First-principles data

When ordered AlCl₀.₅Br₂.₅ (space group Pm) is calculated with HSE06+D3, the Al-site bond length averaged over the 3 nearest neighbours is 2.200 angstrom.